DFT results

compound & symmetry & system & theory & result & experimental value \\
\hline
titanium(IV) nitride & #166 & on the lattice of Zr3N4 & r2SCAN & lowest zone-centre optic mode frequency (negative when imaginary) -337.3 1/cm & - \\
Mg$_2$Zn$_2$S$_3$Te & #38 & -2.4% uniaxial strain along [010] & PBEsol & lowest zone-centre optic mode frequency (negative when imaginary) 42.74 1/cm & - \\
cubic calcium metasilicate perovskite & - & - & HSE06 & lowest zone-centre optic mode frequency (negative when imaginary) 230.2 1/cm & - \\
SnGeS$_4$ & #82 & +4.5% biaxial strain in the (100) plane & HSE06 & lowest zone-centre optic mode frequency (negative when imaginary) 74.15 1/cm & - \\
MgCd2Se3 & Cmc21 & +1% biaxial strain in the (001) plane & r2SCAN & lowest zone-centre optic mode frequency (negative when imaginary) 39.64 1/cm & - \\
SrCaCdS$_3$ & #15 & - & PBEsol & lowest zone-centre optic mode frequency (negative when imaginary) 15.89 1/cm; mean high-frequency relative permittivity 6.155; static refractive index n(0) averaged over directions 2.481 & - \\
WSSe & #160 & +0.5% biaxial strain in the (0001) plane & rev-vdW-DF2 & lowest zone-centre optic mode frequency (negative when imaginary) 198.9 1/cm & - \\
tetragonal BaO2 & I4/mmm & -0.75% uniaxial strain along [001] & PBEsol & lowest zone-centre optic mode frequency (negative when imaginary) 159.2 1/cm; mean high-frequency relative permittivity 3.689; static refractive index n(0) averaged over directions 1.921; birefringence Δn (n$_e$ − n$_o$) 0.082 & unstrained BaO2 (I4/mmm): refractive index 1.775 (at 589 nm, middle principal value) \\
BaOBr & #12 & - & HSE06+D3 & lowest zone-centre optic mode frequency (negative when imaginary) 53.80 1/cm & - \\
Pt$_5$Li & #123 & - & PET-OMat-S (machine-learned potential) & lowest zone-centre optic mode frequency (negative when imaginary) 41.47 1/cm & - \\
TaNbV$_3$ & #8 & at 9 GPa & SevenNet-0 (machine-learned potential) & lowest zone-centre optic mode frequency (negative when imaginary) 93.20 1/cm & - \\
W$_2$IrCuAl$_2$ & #22 & - & PET-OMAD-S (machine-learned potential) & lowest zone-centre optic mode frequency (negative when imaginary) 81.86 1/cm & - \\